Calculated properties

Task: estimate the DFT (r2SCAN) result for Rb2ZnPd3F12 (C2/m).
Answer: nearest neighbours (Pd–F) 1.93 Å, nearest neighbours (Zn–F) 1.98 Å and nearest neighbours (Rb–F) 3.01 Å

Q: What does DFT (r2SCAN) give for YCr2S4 (Imma)?
A: The nearest neighbours (Cr–S) is 2.41 Å and the nearest neighbours (Y–S) is 2.68 Å.

Task: estimate the r2SCAN+U+rVV10 result for RbTlFeCl4 (P-1).
Answer: electrons per atom (filled shells, Rb 4p) 6.0, band centre from the valence band top (filled shells, Rb 4p) -9.93 eV, electrons per atom (filled shells, Tl 6s) 2.0, band centre from the valence band top (filled shells, Tl 6s) -3.72 eV, electrons per atom (filled shells, Tl 6p) 0.7 and electrons per atom (filled shells, Fe 3d) 6.2

Q: What does DFT (r2SCAN) give for Hf2In3 (Fdd2)?
A: The states at the Fermi level per eV per atom of its element (Hf 5d) is 0.75, the states at the Fermi level per eV per atom of its element (In 5s) is 0.017 and the states at the Fermi level per eV per atom of its element (In 5p) is 0.13.

Q: What does DFT (r2SCAN) give for LaSc2Zn3 (P4/mmm)?
A: The permittivity at 633 nm (ε1) is 0.70 and the permittivity at 633 nm (ε2) is 19.

Task: estimate the DFT (r2SCAN) result for LaAlGe (P63/mmc).
Answer: reflectance (450 nm) 41 %, reflectance (550 nm) 42 %, reflectance (633 nm) 51 % and reflectance (650 nm) 53 %

Q: What does DFT (r2SCAN) give for La4Ir2Pt (I-42d)?
A: The elastic constant (C11) is 112 GPa, the elastic constant (C12) is 46.1 GPa, the elastic constant (C13) is 50.0 GPa, the elastic constant (C33) is 112 GPa, the elastic constant (C44) is 13.2 GPa and the elastic constant (C66) is 11.1 GPa.

Task: estimate the DFT (r2SCAN) result for AlTa3S6 (P6_3/mcm).
Answer: mean Bader basin volume (Al) 4.6 Å³, mean Bader basin volume (Ta) 13.4 Å³ and mean Bader basin volume (S) 21.5 Å³